[PBEsol] clean Ru(0001) surface, band of the antisymmetric W-F stretch of F bonded to W (one mode per cell) at the reacting site before the step WF4* → WF3* + F* (earlier: WF6 dissociates at its bond to F, then the fragment gives F to the face), simulation cell of 1.0 nm² (remark: such values missed their lab check in r2SCAN+rVV10): harmonic wavenumber = 662 cm-1
[RPBE//rev-vdW-DF2] SiCl4 adsorbed on Si-terminated IrSi(011) (axes b < a < c) precovered with 3.8 PF3 per nm², 1.57 nm² cell (remark: the same calculation in rev-vdW-DF2 missed its lab check on clean surfaces): adsorption energy (negative if bound) = 0.34 eV, change in adsorption energy from the clean surface (positive if weaker) = 0.06 eV
[RPBE on rescaled r²SCAN geometries] titanium silicide (TiSi2) (Fddd), free-standing (111) nanofilm (thickness 1.24 nm), a<b<c axis convention, 20 atomic layers, both sides ending in Si with the cut 0.28 Å above the next Si layer, ordered layer of adsorbed Cl (4.4 atoms/nm²) on the top surface, evaluated at 300 K for current along [1-10] (remark: not checked against measurements): ballistic conductance per width = 6.75 G₀/nm, ballistic conductance per cross-sectional area = 0.418 ×10¹⁵ S/m², ratio to the bulk's ballistic conductance per area = 0.681, ratio to the bulk's conductivity (at the same constant relaxation time) = 0.300
[ωB97M-V//ωB97X-D3(BJ)] insertion VCl4(g) + SiF2(g) → V(SiClF2)Cl3(g): Eckart tunneling factor at the highest transition state (100 °C) = 1, Eckart tunneling factor at the highest transition state (200 °C) = 1, Eckart tunneling factor at the highest transition state (300 °C) = 1, Eckart tunneling factor at the highest transition state (400 °C) = 1
[a mean-field microkinetic model on RPBE//rev-vdW-DF2 (worse than guessing on published processes)] thermal ALD of HfN on Hf/N-terminated HfN(100) from HfCpCl3, then NH3, doses: 10 Pa for 2 s then 100 Pa for 10 s, with 5 s purges (remark: this model missed its lab check; the model lacks some of a nitride's states, so a lack of growth may be false; growth from the precursor alone may be false; the model has no sink for the precursor's carbon, so any that stays limits growth; saturation is unsure, as dense layers rebuild the surface; no growth of HfN, with solid C favoured; that may be false, as this functional puts deposition too far uphill): net Hf growth per cycle (300 °C) = 0.00 atoms/nm², net N growth per cycle (300 °C) = 0.00 atoms/nm²
[r²SCAN+rVV10] alpha-cristobalite SiO2 (101) surface carrying 4.9 × 10¹⁴ single silanols/cm², band of the O-H stretch of hydrogen-bonded OH bonded to Si (one mode per cell) at the reacting site after the step Hf-O-H* + Ti(OMe)4 → Hf-O-Ti(OMe)3* + MeOH (earlier: HfCl4 binds at O-H and loses Cl as HCl, then H2O replaces the grafted group's Cl with OH, releasing HCl (three times)), simulation cell of 1.6 nm² (remark: not checked against measurements; the product may have lower forms): infrared intensity (per cell, field normal to the surface) = 370 km/mol
[r²SCAN] amorphous InGaZnO_x (In/Ga/Zn molar ratio 1/3/6), In atom (bonded to 5 O; 2.97 Å from the defect) at interstitial H (charge +1; as a hydroxyl; nearest metals Ga at 2.5 Å, Zn at 2.6 Å, In at 3.0 Å, Zn at 3.0 Å and Zn at 3.1 Å) (remark: not checked against measurements; a learned potential made the glass; without the cell's charged background, about 0.2 eV higher per unit of positive charge; with the core hole its sign may differ): initial-state In 1s binding-energy shift (relative to its element's mean in the defect-free film) = 0.17 eV, initial-state In 1s binding-energy shift (relative to the same atom without the defect) = 0.35 eV
[RPBE//r²SCAN+rVV10] Si0.5Ge0.5(100) p(2×2), clean, with buckled (asymmetric) dimers, etch step (*Ge)(*GeF)(*Si)SiF → the surface without it + SiF2(g) (SiF2 leaving, with its neighbour's F; once the site has reacted with 1 F2), in-plane cell area of 1.22 nm² (remark: r2SCAN+rVV10 missed its lab check on barriers; for the first to leave a perfect terrace; it's only for a move to another site; one random arrangement of the alloy; the saddle may be that of another motion): activation barrier = 2.35 eV, reverse barrier (from an intermediate) = 0.88 eV, overall barrier (largest rise from any state to a later one, desorption included) = 2.35 eV
[r²SCAN+rVV10] fluorinated monoclinic HfO2(-111), with 18.3 F per nm², reaction Hf* + 4 F* + 3 Hacnac(g) → Hf vacancy + HfF(acnac)3(g) + 3 HF(g) (acnac = 4-iminopent-2-en-2-olate) at a top Hf atom (originally bonded to 6 F; already out on the surface, 6.3 Å from its lattice site), in a rebuilt form of the surface, 1.31 nm² cell (remark: this method missed its lab check on which materials etch; the surface has many rebuilt forms, and lower ones may exist; the surface is metastable, as it has a lower form): overall reaction energy per atom removed = 2.86 eV
[r²SCAN+rVV10] zinc cluster (n = 2) on a bare GaN(10-10) substrate, best structure from the search, no reaction with the substrate (remark: this method missed its lab check): binding energy per atom against isolated adatoms (positive if bound) = -0.02 eV, energy to detach one atom as an isolated adatom = -0.05 eV, energy per atom relative to the bulk metal = 0.51 eV, binding energy per atom against free atoms (positive if bound) = 1.18 eV
[rev-vdW-DF2] reaction Ir(EtCp)(chd)* → Ir(EtCp)* + chd* on Ir(211) precovered with 5.5 H per nm², 1.82 nm² cell, chd: 1,3-cyclohexadiene (remark: this method missed its lab check on clean surfaces' barriers; DFT didn't follow the whole path; the saddle is mainly another motion than the bond's breaking; the clean surface's value is doubtful): energy of the transition state less that on the clean surface, both relative to the gas = 2.12 eV
[LAK on r²SCAN geometries] amorphous In-Ga oxide (In:Ga = 2:1), O atom (bonded to 3 In and 1 Ga; 2.79 Å from the defect) at interstitial H (charge -1; as H on metal; nearest metals In at 1.8 Å, Ga at 2.5 Å, Ga at 2.8 Å, Ga at 2.9 Å and Ga at 3.0 Å) (remark: such values missed their lab check; a learned potential made the glass; usually not the lowest form at this charge; includes a lasting rearrangement of the glass; the sign means little, as η is near 1): quadrupole coupling C_Q of ¹⁷O = -2.42 MHz
[HSE06 on r²SCAN geometries] amorphous In-Zn oxide (In:Zn = 1:3), Zn atom (bonded to 4 O; 3.90 Å from the defect) at an O vacancy holding two H (charge 0; as two H on metals; the missing O was bonded to 4 Zn; nearest metals Zn at 1.7 Å, Zn at 2.0 Å, Zn at 2.5 Å, Zn at 3.1 Å and Zn at 3.4 Å) (remark: such values missed their lab check; a learned potential made the glass; includes a lasting rearrangement of the glass): quadrupole coupling C_Q of ⁶⁷Zn = -24.9 MHz
[r²SCAN with HSE06 band edges + a polaron self-interaction correction] CuAu-ordered Ga0.5Al0.5As (P-4m2), Sr atom occupying a Ga lattice site (Sr_Ga), alloy with ordered site occupancies (remark: may be too deep; this method missed its lab check): transition level above valence band (0/-1) = 0.53 eV, transition level below conduction band (0/-1) = 1.32 eV
[r²SCAN+rVV10] initially uncovered monoclinic-phase WO3 (001) facet following adsorption of 3.7 HF per square nanometre, cell area 1.08 nm² (remark: from a provisional projection): mean ICOHP of the intact back bonds to O before the modification (surface W bonded to 1 F of the added atoms) = -6.62 eV, mean ICOHP of the intact back bonds to O after the modification (surface W bonded to 1 F of the added atoms) = -6.97 eV
[PBEsol ΔSCF on r²SCAN+rVV10 geometries] bare (001) surface of monoclinic HfO2, surface Hf atom (bonded to 6 O, and to F of the adsorbate; 1.2 Å below the adsorbate-free surface's top heavy atom) beside intact adsorbed hexafluorobutadiene, at a coverage of 0.95/nm² (remark: its lab check passed, but had no case like this; the surface is metastable, as it has a lower form; at best metastable, as a reacted form is lower; a bond of the surface opens; less sure for a transition metal in a compound): core-level Hf 4f7/2 binding-energy shift (relative to the substrate's own line) = 0.26 eV
[harmonic transition-state theory on optB88-vdW//rev-vdW-DF2] reaction Mo((CH3)3CN)2Cl2* → Mo(CH3C(CH2)(CH3)N)((CH3)3CN)Cl2* + H* on Mo(110) precovered with 5.7 CH3 per nm², A = 1.75 nm² (remark: the same calculation in rev-vdW-DF2 missed its lab check on clean surfaces' barriers; may be too fast, as any rise to the separated fragments isn't counted): log10 of the reaction probability per collision from the gas (300 °C, if the layer doesn't block it) = 0.0
[PBEsol ΔSCF on r²SCAN+rVV10 geometries] clean Pt(111) surface, surface Pt atom (bonded to 9 Pt, and to Mo of the adsorbate; 0.1 Å above the adsorbate-free surface's top heavy atom) beside the adsorbed product of the step MoOCl4 → MoOCl3* + Cl*, at a coverage of 0.94/nm² (remark: its lab check passed, but had no case like this; the program warned about the relaxation's electronic state; the product may have lower forms): core-level Pt 4f7/2 binding energy (from the Fermi level, calibrated to one measured line) = 71.41 eV, core-level Pt 4f7/2 binding-energy shift (relative to the substrate's own line) = 0.35 eV
[HSE06] Ga DB (N_3 back-bonds) with added F, Si3N4 on polar GaN, near-interface, depth 0.6 Å in the GaN, Ga-polar (0001) face against Si3N4, interface 1 (remark: one site in one model; the passivant also bonds to other atoms; this method missed its lab check): isotropic N-14 hyperfine coupling of the atom with the most spin (charge state +1) = 27.3 MHz
[r²SCAN] zircon (ZrSiO4), vacancy–P defect pair (V_Si–P_Si), ground-state configuration in each charge state (remark: the supercell may bias an open shell's anisotropy; not checked against measurements): slope of the formation energy with tensile biaxial strain in the (001) plane (charge 0) = -115 meV/%, slope of the formation energy with tensile strain under uniaxial stress along [100] (charge 0, minimum over orientations) = -105 meV/%, slope of the formation energy with tensile strain under uniaxial stress along [100] (charge 0, maximum over orientations) = -5 meV/%
[DD-r²SCAN] wurtzite ZnO, Te atom occupying an O lattice site (Te_O), net spin moment: 0 μB for charge +2, 1 μB for charge +1 (remark: a lower electronic state was found; one vibration describes it poorly; such barriers missed their lab check, and real ones can be far lower): Marcus capture barrier (electron capture at charge +2) = 0.04 eV, classical capture barrier from the configuration-coordinate curves (hole capture at charge +1) = 0.12 eV, Marcus capture barrier (hole capture at charge +1) = 0.06 eV
[HISS] 4H-SiC (P6_3mc), Y atom occupying a Si lattice site (Y_Si), at the k site of Si, total magnetic moment 1 μ_B for q = 0 and 0 μ_B for q = -1 (remark: such values missed their lab check): vertical emission energy if radiative (electron capture at charge 0) = 2.09 eV, vertical photoionization energy (electron release from charge -1) = 3.15 eV, vertical emission energy if radiative (hole capture at charge -1) = 0.53 eV, vertical photoionization energy (hole release from charge 0) = 1.59 eV
[r²SCAN+rVV10] vitreous GeSe, reaction Ge-Se + CH3OH → Ge-OCH3 + H-Se of one molecule with one Ge-Se bond, at one 2.4 Å bond picked as typical, with the attacked Ge bonded to 2 Se and 2 Ge, and the leaving Se to 2 Ge at an angle of 96° to the bond, with the molecule beside it, before it reacts (remark: a learned potential made the glass): distance from the attacked Ge to the leaving Se = 2.40 Å, distance from the attacked Ge to the molecule's O = 5.48 Å, distance from the molecule's O to the transferred H = 0.99 Å, distance from the leaving Se to the transferred H = 7.08 Å
[r²SCAN on r²SCAN+rVV10 geometries] distorted form of the adsorbate-free c-TaN(100) surface, surface Ta atom (bonded to 5 N, and to 2 C of the adsorbate; 0.6 Å below the adsorbate-free surface's top heavy atom) beside intact adsorbed MgCp2, at a coverage of 0.65/nm² (remark: the thin slab distorts; the surface is metastable, as it has a lower form; partly dissociated, with a bond stretched by over 18%): Bader charge of Ta (ground state) = 1.84 e, Bader charge of Ta (with the core hole, counting its charge) = 1.33 e